{"formula": "GeSi3", "sg": "P-4m2", "case": "Na_{Si}, ordered alloy, Wyckoff position 2g with 2 Si and 2 Ge neighbors at an average distance of 2.38 Å", "xc": "r2SCAN with HSE06 band edges", "remark": "a charge may not be stable; this method missed its lab check", "transition level (0/−2) above Ev [eV]": 0.92, "transition level (0/−2) below Ec [eV]": 0.00}
{"formula": "nitrogen-doped polar orthorhombic Hf0.5Zr0.5O2 (space group Pca2_1), N on 6.25% of anion sites, compensating V_O on 3.12% of O sites", "case": "cell and ions relaxed to zero stress, single Hf16Zr16O58N4 SQS cell, single-domain state, 1 along the long axis, 3 along P measured from the fluorite phase", "xc": "HSE06", "remark": "not checked against measurements", "piezoelectric modulus e31 [C m⁻²]": -0.46, "piezoelectric modulus e32 [C m⁻²]": -0.98, "piezoelectric modulus e15 [C m⁻²]": -0.08, "piezoelectric modulus e24 [C m⁻²]": 0.87}
{"formula": "ZrO2:Ca (Pca2₁, 9.38% cation-site substitution, 4.69% of O sites vacant for charge balance)", "case": "cell and ions relaxed to zero stress, single Zr29Ca3O61 SQS cell, single-domain state, 1 along the long axis, 3 along P measured from the fluorite phase", "xc": "r2SCAN+rVV10", "remark": "not checked against measurements; the polar phase is strongly distorted; functionals disagree widely", "d33,f piezo coefficient of a clamped thin film (c-axis direction) [pm/V]": -2.25}
{"formula": "hydrogenated a-SiCN containing 39 atom % H (Si36N22C28H54 supercell)", "case": "reaction Si-CH3 + H2S → Si-SH + CH4 of one molecule with one Si-CH3 bond, one representative site, d(Si–C) = 1.86 Å, attacked Si bound to 2 N + 2 C, leaving C to 3 H + 1 Si, ∠Si–C–X = 110°, 111°, 112°", "xc": "r2SCAN+rVV10", "remark": "barely checked against measurements; the glass is a bond-switching model; probably about 0.2 eV too low, to judge by coupled cluster on molecules", "saddle-point energy (isolated molecule + pristine glass taken as zero) [eV]": 2.03, "ΔE‡ relative to the molecule's lowest minimum beside the bond [eV]": 2.26}
{"formula": "single-layer WSe2 encapsulated by one MoSe2 layer on each side in an AbA BaB AbA sequence", "case": "stacking notation starts at the bottom, capitals mark anions, common in-plane lattice imposed on the layers", "xc": "HSE06-D3(BJ) on r2SCAN+rVV10 geometries", "remark": "not checked against measurements", "out-of-plane potential difference (top minus bottom, in vacuum) [mV]": 0.0, "P_2D (out of plane, positive upward) [pC/m]": 0.000}
{"formula": "H_i in a-Ga2O3", "case": "simulation cell of 180 atoms, sample ID 4", "xc": "HSE06", "remark": "a learned potential made the glass; the activation energy is too high, to judge by measurements", "long-range migration barrier from the lowest-energy site, charge state +1 [eV]": 1.30}
{"formula": "gas-phase dissociative electron attachment e⁻ + Hf(NMe2)3(OMe) → Hf(NMe2)3⁻ + OCH3", "xc": "PBE0-D3(BJ)//ωB97X-D3(BJ)", "remark": "not checked against measurements", "Eth (thermochemical, 0 K) [eV]": 4.95}
{"formula": "gaseous NbCl4(NCO)", "case": "name: tetrachloro(isocyanato)niobium", "xc": "ωB97X-D3(BJ)", "zero-point energy [eV]": 0.520, "smallest harmonic wavenumber [cm⁻¹]": 18, "highest harmonic vibrational frequency [cm⁻¹]": 2322}
{"formula": "α-cristobalite SiO2(101) with 4.9 single silanols per nm²", "case": "O atom (in C6H18N3O3Sn; bonded to 2 O) of the adsorbed product of the step O-Sn(NMe2)3* + O3 → O-Sn(NMe2)2(NMeCH2-OOOH)* (earlier: Sn(NMe2)4 binds at O-H and loses NMe2 as HNMe2), coverage 0.61 per nm²", "xc": "HSE06 ΔSCF on r2SCAN+rVV10 geometries", "remark": "its lab check passed, but had no case like this; the product may have lower forms; less sure, as electrons probably drifted into a level that the hole pulls down", "oxygen 1s ionisation energy referred to the adsorbate-free surface's vacuum level after calibration against a single measured line [eV]": 541.09, "O 1s binding energy shift relative to the substrate peak [eV]": 3.14}
{"formula": "loss of H⁻ from TiHF on gas-phase electron attachment to leave neutral TiF", "xc": "CCSD(T)//ωB97X-D3(BJ)", "remark": "not checked against measurements", "Eth (thermochemical, 0 K) [eV]": 2.17}
{"formula": "clean monoclinic HfO2(-111) surface", "case": "surface Hf atom (bonded to 6 O and H; 0.8 Å below the adsorbate-free surface's top heavy atom; one of 2 alike) beside reacted trisilylamine (split into SiH3 (on O) and H6NSi2 (on Hf)), coverage = 0.76/nm2", "xc": "HSE06 ΔSCF on r2SCAN+rVV10 geometries", "remark": "its lab check passed, but had no case like this; its calibration, in a metal, may not carry over; other products may be lower; less sure for a transition metal in a compound", "hafnium 4f7/2 ionisation energy referred to the adsorbate-free surface's vacuum level after calibration against a single measured line [eV]": 21.40}
{"formula": "amorphous Al2O3 with 7.2 OH per nm²", "case": "tricarbonyl(cycloheptatriene)molybdenum adsorbed on a full inhibitor layer of (dimethylamino)trimethylsilane (bound by SiMe3(NMe2) + H* → SiC3H9* + C2H7N; 2.7 per nm²), less one molecule per cell,, 1.11 nm² cell", "xc": "r2SCAN+rVV10", "remark": "one patch of a glass that a learned potential made; the slab has a lower form", "d_min(O_molecule–Al_surface) [Å]": 2.08, "vertical distance of the precursor's Mo above the undisturbed layer's highest heavy atom [Å]": -0.2, "q_Bader of the adsorbed molecule [e]": -0.02}
{"formula": "a free-standing (110) film of 6 cation layers cut from tetragonal (P42/nmc) ZrO2", "case": "indexed on a 3.6 × 3.6 × 5.2 Å cell, bare", "xc": "HSE06 on r2SCAN+rVV10 geometries", "remark": "not checked against measurements; it may have no barrier to the lower form; only metastable", "surface energy (mean of both faces) [J m-2]": 1.8, "excess energy over the monoclinic bulk crystal (space group P21/c) [meV per cation]": 586.4, "vacuum-level difference ΔE_vac between the two sides (absolute value) [eV]": 0.01}
{"formula": "Ag_Pt point defect in suspended monolayer 1T-PtS2", "xc": "HSE06", "remark": "a hybrid suits the metal reservoir poorly; not checked against measurements", "formation energy when neutral (from fcc Ag and fcc Pt) [eV]": 3.52}
{"formula": "amorphous In-Ga-Zn oxide (In:Ga:Zn = 5:1:6)", "case": "Zn atom (bonded to 4 O; to 5 O without the defect; 3.42 Å from the defect) at interstitial H (charge -1; as a hydroxyl; nearest metals Zn at 2.3 Å, In at 2.6 Å, In at 2.8 Å, Zn at 2.9 Å and In at 2.9 Å)", "xc": "r2SCAN", "remark": "such values missed their lab check; a learned potential made the glass; it may ionize in a larger cell; metals trap two of the electrons, and in HSE06 such forms are almost never as stable as charge +1", "C_Q(⁶⁷Zn) [MHz]": 32.3, "asymmetry parameter η of the electric field gradient tensor": 0.30}
{"formula": "the aqueous cleavage of the Si-N bond of Si(NH2)2-NH in the ring Si(NH2)2NH(SiH2NH)2 (a cluster model of silicon nitride) by HF with H3O⁺", "case": "3 further explicit waters, etchant at 1 mol/L, its parts already together, associative path", "xc": "r2SCAN-D4/SMD//B3LYP-D4", "remark": "this method missed its lab check", "ΔG of the reactant complex vs. separated reactants (25 °C) [kJ/mol]": -31.3, "relative Gibbs energy of TS1 (Si-F formation, 25 °C, separated reactants taken as zero) [kJ/mol]": -17.5, "G(first intermediate, adduct) − G(separated reactants) at 25 °C [kJ/mol]": -82.0, "Gibbs free energy change ΔG on going from the separated reactants to the second TS (Si–O bond formation) at 25 °C [kJ/mol]": -62.7, "second-intermediate free energy referenced to the free reactants (adduct, 25 °C) [kJ/mol]": -82.9, "free energy at 25 °C of the third activated complex (2 hydrogen transfers) with the separated reactants taken as zero [kJ/mol]": -69.2}